Simulation summary

Al$_{6}$C$_{3}$N$_{2}$ (R$\bar{3}$m, no. 166)
functional: HSE
remark: doubtful
computed widest gap in the density of states around E$_{F}$: 0.384 eV

ferrous pseudobrookite (iron dititanate), (001) surface, thickness t = 5.0 Å
functional: PBEsol+SOC
remark: doubtful: it includes the strain energy of another functional's geometry
surface energy σ: 1.3 J/m²

HfZr$_{3}$VN$_{5}$ (I4mm, no. 107), neutral zirconium vacancy ($\mathrm{Vac_{Zr}}$) (site 2 of 3), 50-atom supercell
functional: r²SCAN
remark: not the ground state
electronic density of states near the Fermi level (within about 0.4 eV): 0.332 states/eV per atom
spin polarization P close to the Fermi level: 28.74 %
M$_{tot}$ per cell: 11.38 μ_B
highest spin magnetic moment among all atomic sites: 1.987 μ_B

PdAuAg (C2, no. 5)
functional: GGA-PBEsol
electronic density of states near the Fermi level (within about 0.2 eV): 0.325 states/eV per atom
G$_{Hill}$: 47.05 GPa
Young's modulus (Voigt–Reuss–Hill average): 128.9 GPa
Hill-averaged Poisson ratio: 0.370
longitudinal acoustic velocity (polycrystalline average): 4.000 km/s
transverse elastic wave velocity in the polycrystal: 1.816 km/s

V$_{2}$PtNi$_{8}$ (C2/m, no. 12), (001) surface, thickness t = 10.8 Å
functional: GGA-PBEsol
surface energy σ: 2.9 J/m²

elpasolite cesium sodium lanthanum chloride, calcium incorporated on the sodium sublattice ($\mathrm{Ca_{Na}}$), 1 out of 4
functional: r²SCAN
remark: doubtful
M$_{tot}$ per cell: 1 μ_B

SnTeS$_{4}$, neutral tin vacancy ($\mathrm{V_{Sn}}$) in a sheet, relative to the pure elements, supercell of 36 atoms
functional: rev-vdW-DF2
remark: doubtful: it includes the strain energy of another functional's geometry
E$_{form}$: 5.0 eV

La$_{2}$CoNiO$_{6}$ (R$\bar{3}$, no. 148), (11$\bar{2}$0) surface, thickness t = 8.1 Å
functional: GGA-PBEsol
remark: doubtful
work function φ: 5.1 eV

Ca$_{3}$ZnAl$_{3}$Sn$_{2}$ (P$\bar{6}$2m, no. 189)
functional: r²SCAN
a-axis length: 7.319 angstrom
lattice parameter c: 4.505 angstrom
D$_{calc}$: 4.004 g/cm^3
mean NN distance: 2.887 angstrom
minimum atomic pair distance r$_{min}$: 2.801 angstrom

double perovskite Ca$_{2}$CoTeO$_{6}$
functional: r2SCAN+rVV10
average volume per atom: 12 Å^3/atom

TiIrO4 (I41md), (110) surface, 6.9 Å film
functional: HSE
computed E$_{gap}$: 0.0 eV

Sr3Au2Ga4 (C2/m), (010) surface, 4.5 Å film
functional: HSE
work function φ: 2.7 eV

Sc$_{2}$Pt$_{4}$AlGe (Amm2, no. 38)
functional: r²SCAN
enthalpy of formation: -1.1 eV atom⁻¹

Ca$_{3}$Mg$_{4}$Y$_{2}$ (P$\bar{3}$m1, no. 164), (0001) surface, thickness t = 10.2 Å
functional: GGA-PBEsol
work function φ: 2.6 eV

InNbO$_{4}$ (indium niobate) (P2/c, no. 13), (010) surface, thickness t = 17.4 Å
functional: SCAN+rVV10
computed E$_{gap}$: 3.7 eV

Pb$_{4}$SnSe$_{3}$Te$_{2}$ (Cm, no. 8)
functional: HSE
computed E$_{gap}$: 0.6 eV

YZr$_{2}$Pd$_{9}$ (P4/mmm, no. 123), neutral zirconium-on-palladium antisite defect ($\mathrm{Zr_{Pd}}$) (site 1 of 4), relative to the pure elements, supercell of 24 atoms
functional: MS-PBEl
E$_{form}$: 3.2 eV

Mg5Pd4Ni (P4/mmm), (101) surface, 11.8 Å film
functional: r²SCAN
mean NN distance: 2.660 angstrom
distance between the top and bottom atomic planes of the slab: 11.32 angstrom
minimum atomic pair distance r$_{min}$: 2.560 angstrom

Au$_{2}$CuZn$_{4}$ (R$\bar{3}$m, no. 166), neutral copper-on-zinc antisite defect ($\mathrm{Cu_{Zn}}$) (13-fold site), relative to the pure elements, supercell of 28 atoms
functional: r2SCAN+SOC
E$_{form}$: 0.3 eV

NbWMo6 (P4/mmm), neutral Mo vacancy (site 3 of 3), 32-atom cell
functional: r²SCAN
electronic density of states near the Fermi level (within about 0.4 eV): 0.548 states/eV per atom

ScZrGe (P4/nmm, no. 129), (001) surface, thickness t = 22.5 Å
functional: r²SCAN
electronic density of states near the Fermi level (within about 0.2 eV): 0.583 states/eV per atom

HfTi$_{2}$GeO$_{8}$ (Pm, no. 6), neutral germanium self-interstitial ($\mathrm{Ge_{i}}$), 24-atom supercell
functional: r²SCAN
largest host-atom relaxation distance: 3.058 angstrom

Mg$_{2}$BiO$_{4}$ (I4$_{1}$/amd, no. 141), neutral bismuth vacancy ($\mathrm{V_{Bi}}$), 28-atom supercell
functional: r²SCAN
electronic density of states near the Fermi level (within about 0.4 eV): 0.308 states/eV per atom

Hf2Te, (100) film, about 8 Å thick, with Ti for the outermost Hf
functional: HSE
remark: doubtful
work function φ: 3.6 eV

CaV2O6 (C2/c), (001) surface, 11.1 Å film
functional: MS-PBEl
E$_{vac}$ − E$_{CBM}$: 3.9 eV

Pt$_{3}$SeS$_{5}$, aluminum incorporated on the platinum sublattice ($\mathrm{Al_{Pt}}$) (next to 6 S) in a sheet, 1 out of 9
functional: r²SCAN
M$_{tot}$ per cell: 1 μ_B
highest spin magnetic moment among all atomic sites: 0.182 μ_B

Hf$_{2}$AgZn$_{2}$ (P4/mbm, no. 127), (100) surface, thickness t = 10.0 Å
functional: r²SCAN
surface energy σ: 2.1 J/m²

CaRhBi (Pnma), (010) surface, 4.7 Å film
functional: r2SCAN+SOC
computed E$_{gap}$: 0.0 eV

BiInSb$_{2}$Te$_{6}$ (Pm, no. 6)
functional: r2SCAN+D3(BJ)
enthalpy of formation: -0.2 eV atom⁻¹

ordered TaW$_{4.5}$Mo$_{0.5}$ (I4/mmm, no. 139), neutral tungsten vacancy ($\mathrm{V_{W}}$) (site 1 of 4), 24-atom supercell
functional: r2SCAN+SOC
electronic density of states near the Fermi level (within about 0.4 eV): 0.486 states/eV per atom

Ba, (0001) film, about 14 Å thick, with Eu for the outermost Ba
functional: HSE12
computed E$_{gap}$: 0.0 eV

K$_{4}$ZnSb$_{2}$ (R$\bar{3}$m, no. 166), silver incorporated on the zinc sublattice ($\mathrm{Ag_{Zn}}$), 1 out of 4
functional: r²SCAN
M$_{tot}$ per cell: 1 μ_B
highest spin magnetic moment among all atomic sites: 0.144 μ_B